Simulation summary

Crystal & Symmetry & Method & Remark & Result & observed \\
\hline
Li$_{2}$CoH$_{2}$ & I4/mmm, no. 139 & r²SCAN+rVV10 & - & max. atomic moment 1.24 Bohr magnetons; μ_0M_s 0.32 T; absolute spin polarisation at the Fermi level 35 %; lowest energy among non-FM spin configurations, referenced to FM 7 meV per magnetic atom & - \\
manganese gallium nitride & Pm$\bar{3}$m, no. 221 & DFT-r2SCAN & - & max. atomic moment 3.15 Bohr magnetons; μ_0M_s 0.64 T; absolute spin polarisation at the Fermi level 14 %; lowest energy among non-FM spin configurations, referenced to FM -108 meV per magnetic atom & ordered moment 2.34 μB (cubic, for Mn, 4.2 K) \\
Ti$_{3}$AuSb$_{5}$ & P$\bar{4}$2$_{1}$m, no. 113 & r²SCAN+rVV10 & - & max. atomic moment 0.43 Bohr magnetons; μ_0M_s 0.00 T; absolute spin polarisation at the Fermi level 0.00 % & - \\
AuHfTiO$_{5}$ & Pmmn, no. 59 & r²SCAN+U & - & max. atomic moment 0.41 Bohr magnetons; μ_0M_s 0.00 T; lowest energy among non-FM spin configurations, referenced to FM -57 meV per magnetic atom & - \\
CuBe$_{3}$O$_{4}$ & I$\bar{4}$2m, no. 121 & r²SCAN+U & - & max. atomic moment 0.70 Bohr magnetons; μ_0M_s 0.00 T; lowest energy among non-FM spin configurations, referenced to FM -2 meV per magnetic atom & - \\
pyrite-type cobalt ditelluride & - & r²SCAN+rVV10 & - & max. atomic moment 1.10 Bohr magnetons; μ_0M_s 0.18 T; absolute spin polarisation at the Fermi level 83 %; lowest energy among non-FM spin configurations, referenced to FM 119 meV per magnetic atom & - \\
Y4TiSb5 & P-3m1 & r²SCAN+rVV10 & the magnetic order is undecided & max. atomic moment 0.70 Bohr magnetons; μ_0M_s 0.04 T; absolute spin polarisation at the Fermi level 1 %; lowest energy among non-FM spin configurations, referenced to FM 1 meV per magnetic atom & - \\
AgMo(PO$_{4}$)F$_{2}$ & P$\bar{1}$, no. 2 & r²SCAN+rVV10 & - & max. atomic moment 1.01 Bohr magnetons; μ_0M_s 0.00 T; lowest energy among non-FM spin configurations, referenced to FM -2 meV per magnetic atom & - \\